HSEsol gives an atomically thin sheet of VZrS4 a net magnetization of 0.2 μB per atom.

r²SCAN+rVV10 gives monoclinic VTiO4 (space group #4) a net magnetization of 0.2 μB per atom.

r²SCAN+rVV10 predicts that an atomically thin sheet of monoclinic SnVSe4 (space group #12) (1 layer) has a net magnetization of 0.2 μB per atom.

GGA-PBEsol predicts that hcp Co (space group P63/mmc) has a net magnetization of 1.6 μB per atom. Measurements on it find a saturation moment per atom of 1.71 μB (hexagonal, low temperature).

PBE+rVV10L gives a slab cut parallel to the (100) plane of NiFe4 (about 12 Å thick ({211} on the underlying cubic axes), with Ru for the outermost Fe) a net magnetization of 1.6 μB per atom.

GGA-PBE gives rhombohedral Ni2PtCo3Fe2 (space group #160) a net magnetization of 1.5 μB per atom.

GGA-PBE gives orthorhombic WNbV2O8 (space group #44) a net magnetization of 0.4 μB per atom.

DFT-LDA predicts that the (111) surface of cubic Ag2Ru (space group #225) (14.4 Å film) has a net magnetization of 0.6 μB per atom.

GGA-PBEsol gives an atomically thin sheet of monoclinic VHfSe4 (space group #12) (2 layers) a net magnetization of 0.2 μB per atom.

GGA-PBEsol predicts that tetragonal Mn2BaSb2 (space group #139) (remark: not the ground state) has a net magnetization of 1.4 μB per atom.

vdW-DF-C09 predicts that the (101) surface of tetragonal Mn2BaP2 (space group #139) (3.6 Å film) has a net magnetization of 1.2 μB per atom.

GGA-PBEsol gives the (010) surface of marcasite iron ditelluride (space group #58) (15.4 Å film) a net magnetization of 0.2 μB per atom.

GGA-PBEsol predicts that the (110) surface of tetragonal Au4Mn (space group #87) (13.7 Å film) has a net magnetization of 0.8 μB per atom.

GGA-PBEsol gives MnFe2O4 (space group Fd-3m) (remark: doubtful) a net magnetization of 1.0 μB per atom. As measured, it has a saturation moment per atom of 0.657 μB (spinel).

GGA-PBE predicts that the (111) surface of α-iron (7.2 Å film) has a net magnetization of 2.5 μB per atom.

HSE06+D3(BJ) predicts that the (100) surface of orthorhombic NbVO4 (space group #44) (5.9 Å film) has a net magnetization of 0.3 μB per atom.

GGA-PBEsol predicts that a (11-20) film of TiN (about 7 Å thick) has a net magnetization of 0.1 μB per atom.

AM05 predicts that the (0001) surface of corundum-type vanadium(III) oxide (space group #167) (7.2 Å film) has a net magnetization of 0.6 μB per atom.

GGA-PBEsol predicts that the (010) surface of orthorhombic Fe3Mn2 (space group #69) (7.8 Å film) has a net magnetization of 1.8 μB per atom.

GGA-PBE predicts that the (001) surface of cubic manganese ditelluride (space group #205) (6.3 Å film) has a net magnetization of 1.0 μB per atom.

r²SCAN gives trigonal gadolinium oxyselenide (space group #164) a net magnetization of 2.8 μB per atom.

GGA-PBE gives a slab cut parallel to the (010) plane of ordered Hf0.5Zr0.5Si (about 11 Å thick (on the ordered crystal's own axes), with Ti for the outermost Zr) a net magnetization of 0.1 μB per atom.

HSE gives the (100) surface of tetragonal TiBrCl (space group #129) (9.2 Å film) a net magnetization of 0.7 μB per atom.

GGA-PBEsol gives the (110) surface of Heusler SnMnNi2 (6.3 Å film) a net magnetization of 1.1 μB per atom.